Simulation summary

Calculations on Cd6ZnBa (P4/mmm) with DFT-HSE06 yield a formation energy of -0.16 eV/atom.
With HSE06+D3, we obtain for C4H10N4O2 (P21/c) (+3.6% shear strain between [010] and [001]) a mean distance to the nearest neighbour of 1.085 Å, a shortest distance from H to its first shell of neighbours of 0.991 Å and a longest distance from H to its first shell of neighbours of 1.094 Å.